At the the study of a defect (r2SCAN+rVV10, along one configuration coordinate) level, a P-on-S substitution in ordered Mg0.2Cd0.8S (I-4) shows a defect's Huang-Rhys factor of 15.7 and a room-temperature width of the acceptor's emission band of 0.36 eV.
According to the study of a defect (r2SCAN+rVV10, along one configuration coordinate), a Pd-on-Ag substitution in AgAlBeCdS4 (Pc) has a defect's Huang-Rhys factor of 11.0 and a room-temperature width of the acceptor's emission band of 0.35 eV.
At the the study of a defect (r2SCAN, along one configuration coordinate) level, a Ga-on-Ge substitution in AgGeInS4 (Pna21) shows a defect's Huang-Rhys factor of 8.2 and a room-temperature width of the acceptor's emission band of 0.28 eV.
At the the study of a defect (r2SCAN+rVV10, along one configuration coordinate) level, a P-on-S substitution in zinc beryllium sulfide (Zn2BeS3) (Cc) shows a defect's Huang-Rhys factor of 9.2 and a room-temperature width of the acceptor's emission band of 0.36 eV.
At the the study of a defect (r2SCAN, along one configuration coordinate) level, a Be-on-Al substitution in silver aluminum tin selenide (AgAlSnSe4) (I-4) shows a defect's Huang-Rhys factor of 28.0 and a room-temperature width of the acceptor's emission band of 0.42 eV.
According to the study of a defect (r2SCAN, along one configuration coordinate), a Sb-on-Te substitution in ordered ZnTe0.8Se0.2 (C2) has a defect's Huang-Rhys factor of 9.2 and a room-temperature width of the acceptor's emission band of 0.24 eV.
At the the study of a defect (r2SCAN, along one configuration coordinate) level, N on O's site in coesite (SiO2) (C2/c) shows a defect's Huang-Rhys factor of 11.9 and a room-temperature width of the acceptor's emission band of 0.84 eV.
According to the study of a defect (r2SCAN, along one configuration coordinate), a Pb-on-Bi substitution in bismuth magnesium oxide (Bi2MgO4) (P42/mbc) has a defect's Huang-Rhys factor of 24.6.
According to the study of a defect (r2SCAN, along one configuration coordinate), a P-on-S substitution in AlCuGaRbS4 (C2/c) has a defect's Huang-Rhys factor of 12.1.
At the the study of a defect (r2SCAN, along one configuration coordinate) level, an As-on-Se substitution in AgBr3Pb3Se4Si (P63) shows a defect's Huang-Rhys factor of 23.6.
According to the study of a defect (r2SCAN+rVV10, along one configuration coordinate), a Se-on-Br substitution in copper aluminum bromide (CuAlBr4) (Pna21) has a defect's Huang-Rhys factor of 8.5.
According to the study of a defect (r2SCAN, along one configuration coordinate), a P-on-S substitution in lithium zinc sulfide (Li4Zn3S5) (I-4m2) has a defect's Huang-Rhys factor of 10.0.
At the the study of a defect (r2SCAN+rVV10, along one configuration coordinate) level, a Cd-on-In substitution in indium gallium telluride (InGa2Te3) (C2/m) shows a defect's Huang-Rhys factor of 8.4 and a room-temperature width of the acceptor's emission band of 0.22 eV.
At the the study of a defect (r2SCAN, along one configuration coordinate) level, a N-on-O substitution in potassium sodium vanadium oxide (KNa2VO4) (I-42m) shows a defect's Huang-Rhys factor of 14.5.
At the the study of a defect (r2SCAN, along one configuration coordinate) level, Li on Mg's site in MgZnO2 (Pmc21) shows a defect's Huang-Rhys factor of 15.3 and a room-temperature width of the acceptor's emission band of 0.56 eV.
According to the study of a defect (r2SCAN, along one configuration coordinate), a Ca-on-La substitution in La2O4SiTe (Pbcm) has a defect's Huang-Rhys factor of 29.4.
According to the study of a defect (r2SCAN, along one configuration coordinate), a P-on-S substitution in rubidium gallium sulfide (RbGaS2) (C2/c) has a defect's Huang-Rhys factor of 18.3.
At the the study of a defect (r2SCAN+rVV10, along one configuration coordinate) level, a Se-on-Br substitution in AlBr6Cl2Pa (C2) (remark: relaxed again to a volume 11% smaller than its try's) shows a defect's Huang-Rhys factor of 26.1.
At the the study of a defect (r2SCAN+rVV10, along one configuration coordinate) level, a B-on-C substitution in C13Co4GeO13 (P-1) shows a defect's Huang-Rhys factor of 3.6 and a room-temperature width of the acceptor's emission band of 0.48 eV.
At the the study of a defect (r2SCAN, along one configuration coordinate) level, a Pb-on-Bi substitution in bismuth magnesium sulfide (Bi2MgS4) (Fd-3m) shows a defect's Huang-Rhys factor of 12.8.
At the the study of a defect (r2SCAN+rVV10, along one configuration coordinate) level, a Si-on-N substitution in F6NO2Sb (Cmmm) shows a defect's Huang-Rhys factor of 23.7 and a room-temperature width of the acceptor's emission band of 0.70 eV.
At the the study of a defect (r2SCAN, along one configuration coordinate) level, a P-on-S substitution in rubidium zinc gallium sulfide (RbZn3GaS5) (P2221) shows a defect's Huang-Rhys factor of 26.4.
According to the study of a defect (r2SCAN, along one configuration coordinate), a N-on-O substitution in O6Si2Zr (C2/c) has a defect's Huang-Rhys factor of 17.1 and a room-temperature width of the acceptor's emission band of 0.75 eV.
According to the study of a defect (r2SCAN, along one configuration coordinate), a P-on-S substitution in AlAsBeS4Zn3 (C2) has a defect's Huang-Rhys factor of 7.9 and a room-temperature width of the acceptor's emission band of 0.31 eV.